First-principles data

Formula; Space group; Method; Volume [Å³ per atom]
Mg2ZrTiO6; P21/c; r2SCAN meta-GGA; 10.6
In2SiS; P-4m2; HSE06 hybrid DFT; 27.2
PbSn5Se6; C2/m; MACE-MPA-0 (machine-learned potential); 28.1
NbCrSi; P-62m; SevenNet-l3i5 (machine-learned potential); 14.2
MgGaAlSe2STe; P1; rev-vdW-DF2; 26.2
Mg2CdHgSe4; Cm; r2SCAN meta-GGA; 27.7
Mg3SnSe4; I-42m; SCAN+rVV10; 28.5
MoWO4F4; C2/m; r²SCAN+rVV10; 12.4
Ba3NiRu2Ir3Sb6; F222; GGA-PBEsol; 23.9
MgCd3S2Se2; Cm; r2SCAN meta-GGA; 26.4
SnGeSe3; P-31m; r²SCAN+rVV10; 26.0
La2PtSe; R-3m; r2SCAN meta-GGA; 28.7
Ga2AlInAs2Sb2; C2/m; r2SCAN meta-GGA; 27.9
CaScB4; P6/mmm; PET-OMAD-S (machine-learned potential); 10.9
InSiCN; P3m1; PBE0; 12.5
TaCuZn2; P4mm; r2SCAN meta-GGA; 14.2